| crystal | system | method | remark | charge state stable throughout the band gap of amorphous InGa₃Zn₂O₈ [e] |
|---|---|---|---|---|
| Hf-on-Ga substitutional defect near the amorphous HfO₂/amorphous InGa₃Zn₂O₈ heterointerface | at a depth of 3.8 Å in amorphous InGa₃Zn₂O₈ from interface 1, 5-fold coordinated by O | HSE06 | one site in one model; shallow levels aren't counted | 1 |
| Ta-on-Al substitutional defect near the amorphous Al₂O₃/amorphous InGa₃Zn₂O₈ heterointerface | at a depth of 0.1 Å in amorphous InGa₃Zn₂O₈ from interface 1, 5-fold coordinated by O | HISS | one site in one model; shallow levels aren't counted | 2 |